First-principles data

Be2GeSiAs4 (I-4), Be vacancy, site 2a at 0 0 0 / DD-RSH-CAM / (1−/2−) level relative to the valence band maximum 0.73 eV / (1−/2−) level's depth below the conduction band minimum 0.56 eV
Bi2Te3(0001) [R-3m]/Au2O3(010) [Fdd2] interface / r2SCAN+rVV10 with HSE06 band edges / barrier height for holes going from Bi2Te3 to Au2O3 0.72 eV / barrier height for electrons going from Au2O3 to Bi2Te3 -1.67 eV
hafnium oxysulfide (P213, No. 198), Nb on the Hf site, growth conditions most conducive to defect formation / r2SCAN with HSE06 band edges / E_form (EF at midgap) 1.18 eV
GeHSe (Immm, No. 71) / r2SCAN+rVV10 shifted to the HSE06 gap / optical absorption coefficient for vertical transitions at a wavelength of 589 nm 58 per μm
pyrochlore Y2Ge2O7 (Fd-3m), Fe on Y's site, in the growth that favours it most / r2SCAN with HSE06 band edges / ΔEf(q = +2) with the Fermi energy at the VBM -1.21 eV / ΔEf(q = +1) with the Fermi energy at the VBM -0.55 eV / ΔEf(q = 0) with the Fermi energy at the VBM 0.37 eV
lanthanum oxytelluride (I4/mmm, No. 139), at the r2SCAN geometry / G₀W₀@r2SCAN / calculated minimum direct band gap 3.54 eV
MgPd4Pt2 (C2/m, No. 12) / r2SCAN / principal EFG component Vzz at the Pt site -3.25 ×10²¹ V/m² / ηQ(Pt) 0.17
CdSO4·H2O (P21/c), H vacancy, site 4e at 0.43 0.07 0.3 / r2SCAN with HSE06 band edges / (1+/0) level relative to the valence band maximum 0.96 eV / (1+/0) level's depth below the conduction band minimum 4.66 eV / (0/1−) level relative to the valence band maximum 1.69 eV / (0/1−) level's depth below the conduction band minimum 3.94 eV
MnFeIrGe (Pmn21) / r2SCAN / principal EFG component Vzz at the Ir site 5.47 ×10²¹ V/m² / ηQ(Ir) 0.20 / magnitude of CQ(Ir) 108 MHz / highest-frequency Ir NQR line 54.3 MHz
P63/mmc NiAs(10-10) on P3121 GeO2(10-11) / r2SCAN+rVV10 / dipole potential step across the interface -0.44 eV
rhombohedral LaAlO3 (R-3c), Sr on La's site next to Sr on La's site / PBE0 (remark: the host may rearrange around Sr_La–Sr_La(+1)) / binding energy of the complex (Sr_La× + Sr_La• → (Sr_La-Sr_La)•, energy cost of separating the pair) 0.33 eV
LaTiIr2Al (I-4m2, No. 119), 193Ir Mössbauer spectrum / r2SCAN / Ir quadrupole splitting -5.24 mm/s / principal EFG component Vzz at the Ir site -30.8 ×10²¹ V/m² / ηQ(Ir) 0.81